Formula	Functional	Remark	Static relative permittivity
melt-quenched amorphous SiO₂–P₂O₅–La₂O₃–CaO (64.2 mol% SiO₂, 16 mol% P₂O₅, 7.4 mol% La₂O₃, 12.3 mol% CaO)	DFT (r2SCAN)	a learned potential made the glass	6.52
melt-quenched amorphous In₂O₃–HfO₂–SnO₂–Al₂O₃ (18.5 mol% In₂O₃, 35.8 mol% HfO₂, 31.8 mol% SnO₂, 13.9 mol% Al₂O₃)	DFT (r2SCAN)	a learned potential made the glass	14.3